{"compound": "FeCo9", "space_group": "P-6m2", "method": "r²SCAN", "DOS near E_F (about ±0.4 eV) [states/eV per atom]": 0.787, "spin polarisation near the Fermi level [%]": -67.98, "maximum spin magnetic moment on a single atom [μB]": 2.845}
{"compound": "TiNb3 (110) surface", "space_group": "Fm-3m", "system": "18.4 Å thick film", "method": "r²SCAN+SOC", "surface energy [J/m^2]": 2.10}
{"compound": "Hg2Ge2P3As", "space_group": "C2", "method": "HSE", "theoretical max. energy gap near E_F [eV]": 0.533, "theoretical energy gap between occupied and unoccupied states [eV]": 0.533}
{"compound": "NiAu4Cu3", "space_group": "Pmmm", "system": "neutral vacancy on the copper sublattice (next to 8 Au, 2 Cu and 2 Ni), calculated in a cell of 32 atoms", "method": "r²SCAN", "DOS near E_F (about ±0.4 eV) [states/eV per atom]": 0.484}